Simulation summary

| compound | symmetry | theory | colour CIELAB (L*) | colour CIELAB (a*) | colour CIELAB (b*) | colour CIELAB (C*) |
|---|---|---|---|---|---|---|
| SrAg6In6 | Immm | r²SCAN | 89 | 0.00 | 3 | 3 |
| Al4 C3 O1 Ti8 | P-3m1 | r²SCAN | 74 | 0.00 | 2 | 2 |
| B1 Ir2 Rh1 Y1 | P4/mmm | r²SCAN | 76 | 2 | -3 | 4 |
| Ga1 In1 Zn2 Zr2 | P-6m2 | r²SCAN | 74 | 3 | 3 | 4 |
| Ag1 Al4 Ga2 La1 | P4/mmm | r²SCAN | 78 | 0.00 | -3 | 3 |
| Cu1 Ge2 Pd1 Y1 | I-4m2 | r²SCAN | 74 | 3 | 4 | 5 |
| rhombohedral LaNiO₃ | - | r²SCAN+U | 46 | 8 | 3 | 9 |
| Ba3Ca2Au4 | C2/m | r²SCAN | 82 | -6 | 32 | 33 |
| Ge1 Ni7 P2 Sb2 | I4/mmm | r²SCAN | 84 | -1 | 6 | 6 |
| Mo3 Nb1 | P4/mmm | r²SCAN | 82 | -1 | 0.00 | 1 |
| La2AsSe | I41/amd | r²SCAN+rVV10 | 57 | -8 | -2 | 8 |
| BaAlGe | P63/mmc | r²SCAN | 70 | -2 | 7 | 7 |